r²SCAN gives Fe2MnY2 (space group Pmmn, #59) an E_form of 0.09 eV atom⁻¹.
r²SCAN predicts that Ca2F8Ru (space group C2/m, #12) has an E_form of -3.23 eV atom⁻¹.
r2SCAN+rVV10 predicts that Cl6K2RbTl3 (space group C2/m, #12) has an E_form of -1.73 eV atom⁻¹.
r²SCAN gives P2RhZr6 (space group P-62m, #189) an E_form of -0.94 eV atom⁻¹.
r2SCAN+U gives Li8CoO5F (space group P1) an E_form of -2.04 eV atom⁻¹.
r2SCAN+rVV10 gives Br6NaPuSc (space group P-31c, #163) an E_form of -1.86 eV atom⁻¹.
r²SCAN gives InNiRhSc (space group F-43m, #216) an E_form of -0.64 eV atom⁻¹.
r2SCAN+rVV10 predicts that Se2SrTe (space group Pm, #6) has an E_form of -1.16 eV atom⁻¹.
r²SCAN predicts that Ca2Ge3Ni4 (space group Cmce, #64) has an E_form of -0.41 eV atom⁻¹.
r²SCAN predicts that LaRu3Si7 (space group R-3c) has an E_form of -0.51 eV atom⁻¹.
r²SCAN predicts that Cu3Ni (space group P2/m, #10) has an E_form of 0.07 eV atom⁻¹.
r2SCAN+rVV10 predicts that zirconium monochloride (space group P-3m1, #164) has an E_form of -1.51 eV atom⁻¹. Measurements on ZrCl (R-3m) find a formation enthalpy of -63 kcal/mol (single crystal, 298.15 K).
r²SCAN gives Mn3CoNi12 (space group P4/mmm) an E_form of -0.15 eV atom⁻¹.
r²SCAN predicts that Mg14VZr (space group Amm2, #38) has an E_form of 0.06 eV atom⁻¹.
r2SCAN+rVV10 predicts that K3Pb2NbS6 (space group C2/m) has an E_form of -1.15 eV atom⁻¹.
r2SCAN+rVV10 gives CdI6K2Sr (space group R3, #146) an E_form of -1.42 eV atom⁻¹.